Compound  Symmetry  Case  Method  Remark  Result
surface reaction SiF₃CH₃* → SiF₂CH₃* + F* on the Si-terminated MnP-type RhSi(011) surface (axes b < a < c)  -  -  RPBE//rev-vdW-DF2  the reactant is unbound in this method, so this means little  activation barrier relative to the adsorbed reactant 1.09 eV
Mn substituting for one Al atom in the first layer of the Al(111) surface  -  -  rev-vdW-DF2  -  vertical position of Mn above the clean surface's outermost atoms -0.27 Å; off-site displacement of Mn 0.27 Å; Mn–Al nearest-neighbour distance 2.64 Å; net charge on manganese (Bader partitioning) -0.43 e; change in the slab's magnetic moment 2.8 μB; maximum host-atom displacement Δr_max 0.08 Å
amorphous multicomponent oxide with In, Ga and Zn cations in a mole ratio of 3:1:1  -  O atom (bonded to 2 In and 1 Ga; 3.89 Å from the defect) at an O vacancy holding two H (charge 0; as two H on metals; the missing O was bonded to 1 In and 3 Zn; nearest metals Zn at 1.9 Å, Zn at 2.1 Å, In at 2.1 Å, Zn at 2.8 Å and Zn at 3.3 Å)  DFT-r2SCAN  not checked against measurements; a learned potential made the glass; with the core hole its sign may differ  O 1s binding energy shift in the initial-state approximation, relative to the O mean in the pristine film -0.16 eV; ΔE_B(O 1s, initial state) with respect to the same site in the defect-free cell -0.01 eV
Al(CH₃CH(CH₂)CH₃)2Cl* → Al(CH₃CH(CH₂)CH₃)Cl* + CH₃CH(CH₂)CH₃* on the Al-terminated Al₃Ta(110) surface  -  -  RPBE//rev-vdW-DF2  -  saddle-point energy with respect to the gaseous reactant -0.21 eV
cleavage of the GaH–H bond in gas-phase GaH₂  -  -  r2SCAN-D4//ωB97X-D3(BJ)  not checked against measurements  dissociation energy at 0 K 1.84 eV
borosilicate glass with four B to 15 Si (modelled as Si30B8O72)  -  reaction B-O + NH3 → B-NH2 + H-O of one molecule with one B-O bond, mean over 3 typical bonds  r2SCAN on r2SCAN+rVV10 geometries  the same calculation in r2SCAN+rVV10 missed its lab check on reaction energies; the glass is a bond-switching model  reaction energy ΔE referenced to the isolated molecule and the bare glass, negative if favorable 0.42 eV
surface of dried amorphous SiO₂, with exposed Si atoms under strain and 1.4 free OH per square nanometre  -  C atom (bonded to 2 H and 2 C; C-C 1.53 Å; one of 2 alike) of intact adsorbed HexSH, at a coverage of 0.69/nm²  HSE06 ΔSCF on r2SCAN+rVV10 geometries  its lab check passed, but had no case like this; one small patch, and a learned potential made the glass; the surface is metastable, as it has a lower form  BE(C 1s) relative to E_vac of the surface prior to adsorption (single-line experimental calibration) 290.81 eV
wurtzite ZnO(0001) hydroxylated with 5.6 bridging OH per nm², after substitution of 3.7 OH per nm² by Cl  -  reaction OH(surface) + 1/2 Cl2(g) → Cl(surface) + 1/2 O2(g) + 1/2 H2(g), surface area of 1.08 nm² per cell  r2SCAN+rVV10  not checked against measurements; the polar slab has an unscreened field  ΔE_r averaged over coverage from 0 to this value 0.47 eV
AlF₂I on Al/Rh-terminated RhAl(110)  -  -  rev-vdW-DF2  this method missed its lab check; a pose with a barely broken bond is lower; some starts fell apart, so it may be short-lived  adsorbate binding energy (negative = attractive) -2.04 eV; E_f (vs. Al(s), HF(g), HI(g), H₂(g)) -5.42 eV
rutile SnO₂  P4₂/mnm  Ga_Sn, charge +1, spin 1, about C2v symmetry, nucleus: Sn with 6 O at 2.01 to 2.19 Å, 2.19 Å from the atom with the most spin, mean of 2 alike  r2SCAN on HSE06 geometries  the isotropic part lacks core polarization  isotropic ¹¹⁹Sn hyperfine coupling constant A_iso 63.7 MHz; axial component b of the tin-119 hyperfine tensor (A∥ = A_iso + 2b) 2.39 MHz
a-InGaZnO₄ cooled at a rate of 270 × 10¹² K/s  -  Zn atom (bonded to 4 O; 3.97 Å from the defect) at interstitial H (charge -1; as a hydroxyl; nearest metals Zn at 2.5 Å, Ga at 2.8 Å, In at 2.9 Å, Zn at 3.0 Å and Ga at 3.1 Å)  LAK on r2SCAN geometries  such values missed their lab check; a learned potential made the glass; metals trap two of the electrons, and in HSE06 such forms are almost never as stable as charge +1; includes a lasting rearrangement of the glass  electric quadrupole interaction constant C_Q(⁶⁷Zn) 20.8 MHz
amorphous In-Ga-Zn oxide (In:Ga:Zn = 4:2:3)  -  O atom (bonded to 2 In, 1 Ga and 1 Zn; 2.81 Å from the defect) at an O vacancy holding one H (charge -1; as H on metal; the missing O was bonded to 3 In; nearest metals In at 1.7 Å, In at 2.1 Å, In at 2.3 Å, Ga at 3.0 Å and Zn at 3.1 Å)  DFT-r2SCAN  not checked against measurements; a learned potential made the glass; it may ionize in a larger cell; metals trap two of the electrons, and in HSE06 such forms are almost never as stable as charge +1; without the cell's charged background, about 0.2 eV higher per unit of positive charge; with the core hole its sign may differ  O 1s binding energy shift in the initial-state approximation, relative to the O mean in the pristine film 0.01 eV; ΔE_B(O 1s, initial state) with respect to the same site in the defect-free cell 0.12 eV
bare W(100)  -  one impact of a neutral 25 eV He atom, incident along the normal, on a line that passes 0.70 Å from W at the top and 1.64 Å from W 1.5 Å below the top, slab at 0 K, depths below the host's highest atom, negative above it  r2SCAN molecular dynamics  one trajectory, not a mean  projectile–nearest-atom separation at 0.4 fs 3.49 Å; projectile–nearest-atom separation at 2.2 fs 2.86 Å; projectile–nearest-atom separation at 4.1 fs 2.23 Å; projectile–nearest-atom separation at 6 fs 1.63 Å; projectile–nearest-atom separation at 8.1 fs 1.12 Å; projectile–nearest-atom separation at 8.6 fs 1.09 Å
Ba-doped polar orthorhombic Hf₀.₅Zr₀.₅O₂ (Pca2₁) with Ba on 6.25% of cation sites and charge-compensating vacancies on 3.12% of O sites  -  fully relaxed (zero stress), one Hf₁₅Zr₁₅Ba₂O₆₂ SQS realization, single ferroelectric domain, Voigt axes 1 ∥ long lattice vector and 3 ∥ P counted from fluorite  DFT-r2SCAN  not checked against measurements  stiffness tensor element c44 85 GPa; stiffness tensor element c55 73 GPa; stiffness tensor element c66 99 GPa
interstitial H in a non-crystalline In-Ga-Zn mixed oxide (In:Ga:Zn = 2:3:1 by moles of metal)  -  Fermi energy at E_C, chemical potential set by ½H₂  HISS  a learned potential made the glass; not checked against measurements; some of its traps are shallow in r2SCAN, and may ionise in a larger cell  σ of the defect formation energy E^f over all sampled sites for q = -1 0.51 eV
bare TiN(100)  -  reaction [C4H9S]* + TiCl4 → Cl* + [C4H9S]TiCl3* at a full inhibitor layer of butanethiol (bound by BuSH → C4H9S* + ½ H2; 5.6 per nm²), 1.78 nm² cell  r2SCAN+rVV10  not checked against measurements; a higher saddle may lie on the way; from a constrained structure, not a true saddle; the reference layer relaxed to a lower form; the top may be a constrained point on the way into the layer  transition-state energy relative to the separated reactants 2.32 eV
gaseous InClI2⁻  -  doublet, anion of: chlorodiiodoindium  ωB97X-D3(BJ)  -  E_ZPE 0.052 eV
isolated system of one neutral copper atom and one neutral yttrium atom  -  energy: CM frame, scattering: classical, potential: repulsive part, state: lowest found  scalar-relativistic MP2  not checked against measurements; less sure, as one determinant describes the pair poorly  σ_MT(E = 100 eV) 3.83 Å²; σ_MT(E = 300 eV) 2.42 Å²; σ_MT(E = 1000 eV) 1.38 Å²; σ_MT(E = 3000 eV) 0.727 Å²
aqueous [Cu(CN)4]³⁻  -  tetrahedral, singlet, ligand bound by 4 C; ligand, in any protonation state: cyanide  ωB97M-V/SMD//B3LYP-D4 with no outer waters  -  intrinsic atomic orbital partial charge on copper 0.72 e; mean q_IAO per CN ligand -0.93 e
W_2 on Ru(0001)-(2×2)-O (0.25 ML, hcp sites)  -  lowest-energy configuration found, surface reaction allowed  r2SCAN+rVV10  it reacts with the surface, and a lower structure may well be missing; the slab's magnetism may be an artefact  d_min(W-W) in the cluster 3.10 Å; closest contact with a surface O atom 1.78 Å; sum of the Bader charges of the cluster atoms 3.25 e; total Hirshfeld spin moment of the cluster 0.0 μB; adhesion energy of the cluster to the support, without cluster relaxation energy (positive = attractive) 15.61 eV
gas-phase reaction AlMe(NMe2)2 → AlMe(NMe2) + NMe2  -  -  a collision-limit estimate on ωB97M-V//PBE0-D3(BJ)  not checked against measurements  upper bound on log10(k∞/s⁻¹) at 200 °C -23.6; upper bound on log10(k∞/s⁻¹) at 300 °C -16.0; upper bound on log10(k∞/s⁻¹) at 400 °C -10.8
amorphous Al₂O₃ with 7.2 OH per 100 Å² of surface  -  inhibitor layer of hexamethyldisilazane (bound by SiMe3(NHSiMe3) + H* → SiC3H9* + SiC3H11N), A = 1.11 nm² per cell  optB88-vdW//r2SCAN+rVV10  r2SCAN+rVV10 missed its lab check on layers' densities and losses; one patch of a glass that a learned potential made; the slab has a lower form; this layer may not form  saturation coverage θ_sat (filled until no sites remain or further molecules gain over 0.5 eV less than the first) 2.7 molecules per nm²
cleavage of the RhCl–H bond in gas-phase RhHCl  -  -  PBE0-D3(BJ)//ωB97X-D3(BJ)  not checked against measurements  dissociation energy at 0 K 2.45 eV
amorphous Si3N4 with 4.3 NH2 and 4.3 NH per nm², carrying the product of N-H* + MoO2Br2 → N-MoO2Br* + HBr  -  H2 adsorbed, 1.16 nm² cell  optB88-vdW//r2SCAN+rVV10  not checked against measurements; one patch of a glass that a learned potential made; the precursor's own reaction is doubtful; the slab has a lower form  E_ads of the molecule (negative = bound) -0.13 eV
reaction AlI* → Al* + I* on Al-terminated θ-CuAl2(001)  -  -  harmonic transition-state theory on optB88-vdW//rev-vdW-DF2  the same calculation in rev-vdW-DF2 missed its lab check on barriers  log10 of the forward rate constant in s⁻¹ at 200 °C 11.6; log10 of the forward rate constant in s⁻¹ at 300 °C 11.7; log10 of the forward rate constant in s⁻¹ at 400 °C 11.7; log10 of the site-normalized backward rate constant in s⁻¹ at unit coverages, 300 °C 10.0; base-10 logarithm of the reactive sticking coefficient at 300 °C 0.0
acetylacetone (enol) adsorbed on GaN(0001), with OH on three in four of the top Ga atoms and H2O on the rest  -  coverage 0.95 per nm², intact  ωB97M-V//r2SCAN+rVV10  not checked against measurements; the slab has an unscreened polarization field; the surface is metastable, as it has a lower form  electronic adsorption energy ΔE_ads, exothermic negative -0.72 eV
t-ZrO₂:Pb (P42/nmc) with 6.25% Pb on the cation sublattice and 3.12% charge-compensating V_O on the O sublattice  -  unstressed, disorder represented by a single Zr₃₀Pb₂O₆₂ quasirandom cell  r2SCAN+rVV10  -  V per cation 34.03 Å^3
aqueous cleavage of the Si-C bond of Si(OH)3-CH2NH2 (a cluster model of a low-k film, as made or after a plasma) by water  -  neat H₂O, associative path, 3 added explicit H₂O  PBE0-D3(BJ)/SMD//B3LYP-D4  this method missed its lab check  Gibbs free energy barrier at 25 °C (largest rise from the reactants or any preceding minimum) 106.6 kJ/mol; log10(k_Eyring/s⁻¹) per bond at 25 °C in pure water -5.9
Cu  Fm-3m  C-O pair (interstitial C and interstitial O), 108-site supercell, 4.34 Å apart, sharing no host neighbours, C beside 6 Cu, O beside 6 Cu  PBEsol on rescaled r2SCAN geometries  not checked against measurements; may not be converged with the k-mesh  binding energy E_b (positive values indicate an attractive interaction) 0.013 eV
adsorbed Si₂H₆ + adsorbed Cl → adsorbed SiH₃SiH₂ + adsorbed HCl on Si-terminated NbSi₂(101̄2)  -  -  RPBE//rev-vdW-DF2  not checked against measurements  energy of reaction with all species adsorbed separately 0.57 eV
Mn at the coincidence interface between Ru(0001) and β-Si₃N₄(0001)  -  interfacial solute density of one atom per 1.58 nm², 25:3 surface cells in coincidence at 30°, Si₃N₄ side strained by 2.6% and 2.6%  DFT-r2SCAN  not checked against measurements; an idealized interface, with no sites tried inside the Si3N4  free-surface segregation energy of a solute from a substitutional site in bulk Ru to the Ru fracture surface (negative if bound) -0.70 eV
in-layer In interstitial in free-standing InSe monolayer  -  -  rev-vdW-DF2  the same atoms are lower as another defect; such values missed their lab check  charge-state transition level (0/1+) referenced to the VBM 1.13 eV; charge-state transition level (0/1+) under the CBM 0.33 eV; defect level ε(+1/0) with respect to the vacuum level -5.03 eV; charge-state transition level (1−/0) referenced to the VBM 1.54 eV; charge-state transition level (1−/0) under the CBM -0.07 eV; defect level ε(0/-1) with respect to the vacuum level -4.62 eV